Simulation summary

otherwise clean Si(001)-2×1 with its in-plane lattice constant strained by +3.0%, reaction SiH2Cl* → SiH2* + Cl* (decomposition of an adsorbed fragment; the group's Cl moves to a surface Si atom that is three or more bonds from its site, and its Si atom bonds to a surface Si atom that is two bonds from its site) at the two atoms of one dimer (Si-SiH2Cl and Si-Cl), surface cell area 2.51 nm²
functional: r2SCAN+rVV10
remark: a bare dimer is flat rather than buckled in some state; on this stretched face a flat dimer may be lower
zero-point correction to the activation barrier (from an intermediate): -0.03 eV